At the r²SCAN (VASP) level, Sc substituting for Al at the (111) antiphase boundary in Al$_3$Sc (scandium trialuminide) [Pm$\bar{3}$m] (with a 1/2[1$\bar{1}$0] translation across the fault, measured from the value at its bulk site) (remark: not checked against measurements) shows a segregation energy at a site with 8 aluminum and 4 scandium neighbours, 1.1 Å from the fault centre of -0.260 eV, a segregation energy at a site with 9 aluminum and 3 scandium neighbours, 1.1 Å from the fault centre of -1.380 eV, a segregation energy at a site with 4 scandium and 8 aluminum neighbours, 3.5 Å from the fault centre of -0.043 eV and a segregation energy at a site with 4 scandium and 8 aluminum neighbours, 10.6 Å from the fault centre of -0.006 eV.
At the HSE06 on r²SCAN geometries (VASP) level, interstitial Ar at the coherent twin boundary on (111) in Si [Fd-3m] (charge 0, relative to its lowest site in the bulk) (remark: not checked against measurements) shows a site energy ΔE for 6-fold Si coordination, 0.0 Å from the central plane of the planar defect of -1.693 eV.
According to r²SCAN (VASP), Mo substituting for Al at an intrinsic stacking fault (ISF) on (111) in Al (aluminum) [Fm$\bar{3}$m] (with respect to the same site in the bulk) (remark: not checked against measurements; the reference site may not be converged) has an E$_{seg}$ (hexagonal stacking, 1.2 Å from the fault midplane) of -0.033 eV, an E$_{site}$ at d = 3.5 Å from the fault center (cubic layer) of 0.056 eV, an E$_{site}$ at d = 5.8 Å from the fault center (cubic layer) of -0.064 eV and an E$_{site}$ at d = 10.4 Å from the fault center (cubic layer) of -0.080 eV.
According to HSE06 on r²SCAN geometries (VASP), Zr substituting for In at the (111) coherent twin boundary in InP (indium phosphide) [F$\bar{4}$3m] (polar rotation twin boundary, defect charge +1, with respect to the same defect in the bulk on the lower-energy side) (remark: not checked against measurements; uncertain by about 0.005 eV from the potential step across the fault) has a site energy at 1.3 Å from the fault center toward the anion face (hexagonal stacking) of -0.041 eV and a relative energy of the site with local cubic stacking 2.1 Å from the fault midplane on the cation-face side of -0.030 eV.
At the r²SCAN (VASP) level, Hf substituting for Ge at the (111) coherent twin boundary in Ge (germanium) [Fd$\bar{3}$m] (net charge 0, measured from its energy on the bulk site) (remark: not checked against measurements) shows an E$_{seg}$ (hexagonal stacking, 1.2 Å from the fault midplane) of -0.136 eV, an E$_{site}$ at d = 2.1 Å from the fault center (cubic layer) of -0.081 eV, an E$_{site}$ at d = 4.5 Å from the fault center (cubic layer) of -0.011 eV and an E$_{site}$ at d = 5.3 Å from the fault center (cubic layer) of 0.005 eV.
According to HSE06 on r²SCAN geometries (VASP), Mg on Ga's site at the coherent twin boundary on (111) in GaP [F-43m] (a rotation twin, charge -1, relative to its site in the bulk on the polar fault's lower-energy side) (remark: not checked against measurements; uncertain by about 0.005 eV from the potential step across the fault) has a site energy at 1.2 Å from the fault center toward the anion face (hexagonal stacking) of -0.023 eV and a relative energy of the site with local cubic stacking 2.0 Å from the fault midplane on the cation-face side of -0.019 eV.
At the PBEsol on rescaled r²SCAN geometries (VASP) level, Si substituting for As at the (111) coherent twin boundary in GaAs (gallium arsenide) [F$\bar{4}$3m] (polar rotation twin boundary, defect charge -1, with respect to the same defect in the bulk on the lower-energy side) (remark: not checked against measurements; uncertain by about 0.005 eV from the potential step across the fault) shows a site energy at 1.2 Å from the fault center toward the cation face (hexagonal stacking) of 0.020 eV, a relative energy of the site in a cubic-stacked layer 2.1 Å from the fault centre towards the anion-terminated face of 0.008 eV and a relative energy of the site with local cubic stacking 4.5 Å from the fault midplane on the cation-face side of -0.001 eV.
At the PBEsol on rescaled r²SCAN geometries (VASP) level, Hf substituting for C at an intrinsic stacking fault (ISF) on (111) in C (carbon) [Fd$\bar{3}$m] (net charge 0, measured from its energy on the bulk site) (remark: not checked against measurements) shows an E$_{seg}$ (hexagonal stacking, 0.3 Å from the fault midplane) of -0.975 eV and an E$_{seg}$ (hexagonal stacking, 1.8 Å from the fault midplane) of -0.111 eV.